C9H11NO3S (space group P-1) was studied in r²SCAN+rVV10 shifted to the HSE06 gap, where its n (λ = 589 nm, E at 19° to c) equals 1.66, its RI at 589 nm (vibration direction 34° from b) equals 1.78 and its RI at 589 nm (vibration direction 49° from a) equals 1.81. Within r²SCAN+rVV10 shifted to the HSE06 gap, KGeVTe3 (space group P21/m) is found to have an index of refraction for b-polarized light (589 nm) of 3.11, an index of refraction at 589 nm approximately perpendicular to the bc-plane of 3.34 and a n (λ = 589 nm, E at 8° to c) of 3.80. Within r²SCAN+rVV10 shifted to the HSE06 gap, C14H10N2O (space group P-1) is found to have a n (λ = 589 nm, E at 44° to c) of 1.60, a n (λ = 589 nm, E at 51° to c) of 2.06 and a RI at 589 nm (vibration direction 37° from b) of 2.21. Within r²SCAN shifted to the HSE06 gap, Ba2PaOsO8 (space group P-1) is found to have a RI at 589 nm (vibration direction 35° from b) of 2.04, a RI at 589 nm (vibration direction 54° from a) of 2.29 and a refractive index along the c axis at 589 nm of 5.38. C24H12Br2O6 (space group P-1) was studied in r²SCAN+rVV10 shifted to the HSE06 gap, where its n (λ = 589 nm, E at 16° to c) equals 1.65, its RI at 589 nm (vibration direction 22° from a) equals 1.86 and its n(589 nm, E nearly ⊥ ac) equals 2.03. Within r²SCAN+rVV10 shifted to the HSE06 gap, C16H15FN4O (space group P-1) is found to have a n (λ = 589 nm, E at 42° to c) of 1.61, a RI at 589 nm (vibration direction 8° from a) of 1.97 and a RI at 589 nm (vibration direction 37° from b) of 2.11. Within r²SCAN+rVV10 shifted to the HSE06 gap, ordered K3OBr0.5Cl0.5 (space group Cmmm) is found to have an a-axis refractive index at 589 nm of 1.69, an index of refraction for b-polarized light (589 nm) of 1.69 and a refractive index along the c axis at 589 nm of 1.68. Within r²SCAN+rVV10 shifted to the HSE06 gap, RbPuH2Br8 (space group P-1) is found to have a RI at 589 nm (vibration direction 46° from a) of 2.05, a n (λ = 589 nm, E at 44° to c) of 2.06 and a RI at 589 nm (vibration direction 45° from b) of 2.48.